We ran PBE0@PBE on Zn2SnSiO6 (R3) (+2.4% biaxial strain in the (0001) plane) and found that its theoretical band gap is 4.6 eV.